Computed values

ScInN2 (space group R-3m), (11-20) surface, 9.9 Å film by PBEsol → VBM depth below vacuum 4.33 eV
Li2Bi2Se3S (space group Imm2), (100) surface, 11.2 Å film by LDA → EA 4.33 eV
Li<sub>2</sub>ZrTeO<sub>6</sub> (space group R3, rhombohedral), Nb<sub>Te</sub> center, 1 in every 4 substituted by r2SCAN → length of lattice vector a 5.170 angstrom, cell length c 13.95 angstrom, average nearest-neighbor distance at the 6-coordinate dopant site 1.985 angstrom, change in average atomic volume 0.719 %
Fe2Ni3Al5 (space group C2/m), (010) surface, 4.0 Å film by PET-OMat-S (machine-learned potential) → specific surface energy 1.80 J m-2
TiTaSi2 (space group Immm) by MACE-MPA-0 (machine-learned potential) → V/N 15.1 Å^3/atom
Cd<sub>2</sub>HgSeTe<sub>2</sub> (space group Imm2, orthorhombic) by PBE → length of lattice vector a 4.605 angstrom, b 4.614 angstrom, cell length c 19.36 angstrom, mass per unit volume 6.133 g cm⁻³, mean nearest-neighbour distance 2.791 angstrom, closest atom–atom distance 2.718 angstrom
rock salt ytterbium(II) telluride, (001)-oriented surface, 6.2 Å thick film by r2SCAN → specific surface energy 0.40 J m-2
CsRbBi<sub>2</sub>F<sub>8</sub> (space group P2/m, monoclinic) by r2SCAN (remark: doubtful) → reciprocal of the direction-averaged inverse hole effective mass 2.103 mₑ
Mn3Sn (space group P63/mmc), (0001) surface, 6.5 Å film by LDA → N(E) within ~0.2 eV of E<sub>F</sub> 1.506 states/eV per atom, spin polarization near the Fermi level 1.43 %, maximum local spin moment 2.599 μ_B
Rb<sub>4</sub>F<sub>2</sub>BrCl (space group P4/m, tetragonal) by PBE → V/N 30.7 Å^3/atom
Sb<sub>2</sub>SSeI<sub>2</sub> (space group Pmn2<sub>1</sub>, orthorhombic), Si<sub>Sb</sub> center (3-fold site), 1 in every 8 substituted by PBE+D3(BJ) → length of lattice vector a 4.039 angstrom, b 8.565 angstrom, cell length c 10.28 angstrom, average nearest-neighbor distance at the 3-coordinate dopant site 2.287 angstrom, change in average atomic volume -0.600 %
Ru<sub>2</sub>GaP (space group P2<sub>1</sub>, monoclinic), (100)-oriented surface, 14.1 Å thick film by PBEsol → mean nearest-neighbour distance 2.327 angstrom, film thickness (nucleus to nucleus) 13.31 angstrom, closest atom–atom distance 2.230 angstrom
V2CrFe (space group P4/mmm), (110) surface, 6.0 Å film by PBE (remark: doubtful: it includes the strain energy of another functional's geometry) → specific surface energy 2.95 J m-2
CuHf<sub>2</sub>Sb<sub>3</sub> (space group P-4m2, tetragonal), neutral V<sub>Sb</sub> center (8-fold site), 24 atoms per supercell, pure elements as reference by PET-MAD-S 1.6 (machine-learned potential) → formation energy 3.01 eV
InPb<sub>4</sub>Te<sub>5</sub> (space group I4/mmm, tetragonal) by PBEsol → N(E) within ~0.2 eV of E<sub>F</sub> 0.162 states/eV per atom
Sb<sub>2</sub>AsClBr<sub>2</sub> (space group Pmn2<sub>1</sub>, orthorhombic), nanosheet, 1 ML by PBE+D3(BJ) (remark: doubtful: the cell's symmetry or starting geometry may have kept it from a lower structure) → cleaving energy 0.37 J m-2
LaPd2Ge2 (space group I4/mmm), Ba substituting for La, 1 in 5 by rVV10 → N(E) within ~0.4 eV of E<sub>F</sub> 0.618 states/eV per atom
thorium digermanide (space group Cmmm, orthorhombic) by PBEsol → E<sub>form</sub> -0.67 eV per atom
CaIn2 (space group P63/mmc), under -2.4% of biaxial strain in the (0001) plane by LDA → N(E) within ~0.4 eV of E<sub>F</sub> 0.163 states/eV per atom
InGa<sub>2</sub>N<sub>3</sub> (space group Cmc2<sub>1</sub>, orthorhombic) by HSE06@PBE → theoretical energy gap 1.93 eV
2H delafossite copper(I) gallium oxide, (11-20)-oriented surface, 4.5 Å thick film by PET-OMAD-S (machine-learned potential) → specific surface energy 1.12 J m-2
Li4PdCdIn2 (space group R3m) by PBE → N(E) within ~0.4 eV of E<sub>F</sub> 0.342 states/eV per atom
Al2AsSb (space group R3m) by HSE06@PBE → theoretical energy gap 0.96 eV
Mg3Zn2HgO6 (space group C2), (100) surface, 14.7 Å film by PBEsol → VBM depth below vacuum 5.90 eV
MgCdTe2 (space group R3m) by CHGNet 0.3.0 (machine-learned potential) → V/N 35.2 Å^3/atom
AlBN2 (space group R3m), (11-20) surface, 7.1 Å film by rSCAN → EA 2.52 eV
TaNbN<sub>2</sub> (space group P-6m2, hexagonal), (11-20)-oriented surface, 5.9 Å thick film by PBEsol → mean nearest-neighbour distance 2.098 angstrom, film thickness (nucleus to nucleus) 4.206 angstrom, closest atom–atom distance 2.032 angstrom
Ti<sub>2</sub>HfCN<sub>2</sub> (space group Imm2, orthorhombic), (010)-oriented surface, 8.7 Å thick film by PBEsol → electron work function 3.07 eV
WSSe (space group Cm, monoclinic), nanosheet, 1 ML by r²SCAN+D3(BJ) → cleaving energy 0.45 J m-2
B19 WIr, (100)-oriented surface, 11.1 Å thick film by r2SCAN → mean nearest-neighbour distance 2.667 angstrom, film thickness (nucleus to nucleus) 8.848 angstrom, closest atom–atom distance 2.641 angstrom
anticotunnite dirubidium sulfide, neutral H<sub>i</sub> center, in the sulfur-rich limit, using a cell of 24 atoms by LDA (remark: doubtful: it includes the strain energy of another functional's geometry) → formation energy 1.27 eV
CdHgZn<sub>3</sub>S<sub>5</sub> (space group R3m, rhombohedral), (11-20)-oriented surface, 3.9 Å thick film by PBEsol → VBM depth below vacuum 5.99 eV